Simulation summary

27R-SiC, uniaxially strained by +1% along [0001]
functional: r2SCAN
static dielectric constant: 10.0
observed: unstrained SiC (phase not stated): static permittivity 10 (labelled high frequency)

Ca5Bi2O2 (P4/mmm)
functional: PBEsol
remark: doubtful
static dielectric constant: 21.9